r2SCAN+rVV10 on rescaled PBEsol geometries run on Rh (Fm-3m), (320) surface, unreconstructed, vicinal to (110) (remark: not checked against measurements; run without spin, though a magnetic state lies lower) finished: work function φ = 4.61 eV [experiment: Rh (fcc, Fm-3m): work function = 4.98 eV (298 K)]
r²SCAN run on cubic Ir (Fm-3m, cubic), (111) cleavage with Al replacing Ir atoms at the fracture plane, 3.91 Al per nm² or 1 per 4 primitive cells of the plane, neutral cell, cut between atomic planes 2.22 Å apart, with Al on the relaxed surface after cleaving finished: work function φ (of the face with Al) = 5.29 eV
RPBE run on Al(111) with Cr on 1/4 of the lattice sites of the first layer (remark: the added element's arrangement is assumed) finished: work function φ = 4.02 eV
r²SCAN run on AuSn (P63/mmc), (10-10) surface, NiAs-type structure, 18.9 Å slab, relaxed in the 1×1 cell, cut between atomic planes 1.26 Å apart, with Sn outermost on both sides finished: work function φ = 4.37 eV
r2SCAN+rVV10 on rescaled PBEsol geometries run on WSi2, (4 3 -1) surface, C11b structure, unreconstructed, vicinal to (110), lowest-energy edge termination in PBEsol at midway chemical potentials, whose least coordinated atom is Si with 5 neighbours, stoichiometric (remark: not checked against measurements) finished: work function φ = 4.44 eV
LDA on rescaled PBEsol geometries run on cubic Co (Fm-3m, cubic), (775) surface plane, unreconstructed, vicinal to (111) (remark: not checked against measurements) finished: work function φ = 5.20 eV [experiment: Co (fcc, Fm-3m): work function = 5 eV]
r²SCAN run on BeSe (F-43m), (100) surface, 18.1 Å slab, relaxed in the 1×1 cell, cut between atomic planes 1.29 Å apart, with Se outermost on one side and Be on the other (remark: may depend on the slab's thickness) finished: work function φ (on the side cut with Se outermost) = 7.06 eV, work function φ (on the side cut with Be outermost) = 4.54 eV
r²SCAN run on cubic Se1 Zn1 (F-43m, cubic), (111) surface plane, 19.6 Å slab, relaxed in the 1×1 cell, cut between atomic planes 2.45 Å apart, with Zn outermost on one side and Se on the other (remark: may depend on the slab's thickness) finished: work function φ (on the side cut with Zn outermost) = 2.60 eV, work function φ (on the side cut with Se outermost) = 7.06 eV